compound & system & method & remark & result \\
\hline
wurtzite GaN & Mg–Si complex (Mg$_{\mathrm{Ga}}$–Si$_{\mathrm{Ga}}$), charge 0 & r2SCAN & such values missed their lab check & N 1s binding energy shift relative to defect-free bulk in the initial-state approximation (single atom 1.1 Å from the defect centre) -0.30 eV; initial-state N 1s BE shift vs. the perfect crystal (avg. of 2 atoms, 2.4 Å from defect center) 0.40 eV; N 1s binding energy shift from the defect-free crystal in the initial-state approximation, for one atom 2.6 Å from the defect centre (lower value of 2 site types at this distance) -0.82 eV; initial-state N 1s core-level binding energy shift relative to the pristine crystal for an atom 2.6 Å from the defect center (higher value of 2 inequivalent site types at that distance) -0.76 eV; N 1s binding energy shift relative to defect-free bulk in the initial-state approximation (single atom 3.2 Å from the defect centre) 0.41 eV; N 1s binding energy shift relative to defect-free bulk in the initial-state approximation (single atom 3.5 Å from the defect centre) -0.81 eV \\
monoclinic HfO$_2$ & N–vacancy complex (N$_{\mathrm{O}}$–V$_{\mathrm{O}}$), on the O site with 4 Hf neighbours at a mean 2.20 Å and the O site with 4 Hf neighbours at a mean 2.20 Å, net spin 0 μB at charge -1 and 1 μB at charge -2, in a metastable form at charge -2 & DD-r²SCAN & the pair isn't bound at some charges & mass-weighted atomic displacement between the relaxed -1 and -2 charge states 2.27 amu^½ Å; maximum displacement of any atom between the q = -1 and q = -2 geometries 0.11 Å \\